DFT results

- Ba2HfReO6 (P4/mmm), under +2.25% shear between [110] and [001]: DFT-PBEsol DOS near E_F (about ±0.2 eV) 0.264 states/eV per atom
- TiSSe, sheet, lattice parameters set to MoSSe values: DFT-PBEsol DOS near E_F (about ±0.2 eV) 0.377 states/eV per atom
- Ni2GaAl (P4/mmm), +2% biaxial strain in the (110) plane: DFT-PBE DOS near E_F (about ±0.2 eV) 0.442 states/eV per atom, Fermi velocity averaged over the Fermi surface 6.653 10⁵ m/s, strain energy 4.209 meV per atom, average in-plane stress (tensile positive) 2.702 GPa
- BaSrRu2O6 (Imm2), (001) biaxial strain, ε = +1.6%: DFT-PBE DOS near E_F (about ±0.2 eV) 0.386 states/eV per atom, spin polarization near E_F -44.59 %, highest spin moment of any atom 1.339 μ_B, strain energy 5.136 meV per atom, average in-plane stress (tensile positive) 4.152 GPa
- RuPtNi2Ge4 (Pm), (001) biaxial strain, ε = +2.4%: DFT-PBE DOS near E_F (about ±0.2 eV) 0.327 states/eV per atom
- Mo7Ir3 (P3m1): DFT-PBEsol DOS near E_F (about ±0.2 eV) 0.908 states/eV per atom
- AuCuSn2 (P-6m2), (0001) biaxial strain, ε = -1.6%: DFT-PBE DOS near E_F (about ±0.2 eV) 0.361 states/eV per atom, strain energy 4.874 meV per atom, average in-plane stress (tensile positive) -2.207 GPa
- TiSi (Cmmm): DFT-r2SCAN DOS near E_F (about ±0.2 eV) 0.519 states/eV per atom